Computed values

compound	symmetry	case	method	bond angle θ(Si-O-Si) [deg]
diamond cubic Si	Fd-3m	interstitial F next to interstitial O, charge -1, Cs symmetry, atom: the defect's O, with 2 Si as neighbours	r2SCAN	132